Simulation summary

CrB-type strontium monogermanide (space group Cmcm, No. 63) by DFT-r2SCAN => percent expansion of the a axis for 1% volume expansion 0.28, Δb/b (%) per 1% ΔV/V 0.38, per cent change in c-axis length for a unit-cell volume change of 1 per cent 0.34
Ag2BeSnS4 (space group I-4), electrons by r²SCAN + spin-orbit coupling => 600 K Seebeck coefficient when doped to 1e+18 carriers per cubic centimeter -394 μV K⁻¹, 600 K Seebeck coefficient when doped to 1e+19 carriers per cubic centimeter -206 μV K⁻¹, 600 K Seebeck coefficient when doped to 1e+20 carriers per cubic centimeter -73 μV K⁻¹
barium magnesium niobate (space group P-3m1, No. 164), n-type carriers by r²SCAN + spin-orbit coupling => 300 K Seebeck coefficient when doped to 1e+18 carriers per cubic centimeter -519 μV K⁻¹, 300 K Seebeck coefficient when doped to 1e+19 carriers per cubic centimeter -328 μV K⁻¹, 300 K Seebeck coefficient when doped to 1e+20 carriers per cubic centimeter -184 μV K⁻¹, 300 K Seebeck coefficient when doped to 1e+21 carriers per cubic centimeter -104 μV K⁻¹
strontium thiogallate (space group Fddd, No. 70), at 600 K by DFT-r2SCAN => phononic part of the thermal conductivity for heat flow along the crystallographic a axis 2.1 W/m·K, b-axis lattice thermal conductivity 1.7 W/m·K, c-axis phonon thermal conductivity k_ph 1.1 W/m·K